Computed values

Formula, Space group, Case, Method, Remark, Result, experimental value
barium copper oxide (BaCu2O3), "Cmmm, #65", "(001) biaxial strain, ε_∥ = +1%, ε_⊥ = 0", PBEsol+DMFT, -, calculated band gap 1.45 eV, -
hafnium copper fluoride (HfCuF6), "P-3, #147", -, DFT (r2SCAN), doubtful: it includes the strain energy of another functional's geometry, formation enthalpy -3.08 eV/atom, -
In6N4PAs, "P3m1, #156", under 4 GPa, DFT (r2SCAN), -, a-axis lattice constant 3.692 Å; c lattice constant 18.58 Å; ρ 6.441 g/cm^3; mean nearest-neighbor separation 2.213 Å; d_min(N–first shell) 2.134 Å; distance from N to its farthest first-shell neighbor 2.216 Å, -
cesium potassium indium fluoride (CsKIn2F6), "R3, #146", +2.4% (10-10) biaxial strain, DFT-PBEsol, -, E_strained − E_unstrained 0.740 meV atom⁻¹; average in-plane stress (σ_xx + σ_yy)/2 (tensile > 0) 0.738 GPa, -
iron nickel selenide (FeNi2Se4), "C2/m, #12", 120° magnetic spiral, DFT-PBEsol, -, D(E) averaged from about 0.4 eV below to about 0.4 eV above E_F 0.796 states/eV per atom; largest atomic spin magnetic moment 0.650 μ_B; energy referenced to the calculation started from parallel spins 7.267 meV per Fe atom, -
Nb2MnIn, P4/mmm, -1.5% biaxial strain in the (001) plane, DFT (r2SCAN), -, a-axis lattice constant 2.911 Å; c lattice constant 7.871 Å; ρ 8.854 g/cm^3; mean nearest-neighbor separation 2.673 Å; d_min(In–first shell) 2.911 Å; distance from In to its farthest first-shell neighbor 3.129 Å, -
BeP2, P21/c, at 5 GPa, SevenNet-l3i5+D3(BJ) (machine-learned potential), -, atomic volume 14.9 Å³/atom, -
BaZrO3, I4/mcm, +2.25% shear strain between [100] and [001], DFT (r2SCAN), -, optical absorption threshold at 10 per micron 4.584 eV; power reflection coefficient at 589 nm 13.64 %; index of refraction n for 589 nm light 2.171; imaginary refractive index (589 nm) 0.000; index of refraction n for 193 nm light 2.638; imaginary refractive index (193 nm) 0.989, -
ordered Cd0.6Hg0.4Te, "Imm2, #44", -, DFT-PBEsol, -, atomic volume 34.4 Å³/atom, -
MgZnO2, Cm, +1.6% biaxial strain in the (001) plane, DFT-PBEsol, doubtful, direction-averaged hole mass m_h (harmonic mean) 0.880 m₀, -
alpha-stannous selenide, -, +1.5% strain applied along the [001] axis, r²SCANh, -, calculated band gap 1.25 eV, "unstrained SnSe (orthorhombic, Pnma): band gap 0.9 eV"
Ca2RuPtO6, C2/m, -, mBEEF, -, D(E) averaged from about 0.2 eV below to about 0.2 eV above E_F 0.092 states/eV per atom; spin polarisation of the electronic states near the Fermi level -86.13 %; largest atomic spin magnetic moment 1.504 μ_B, -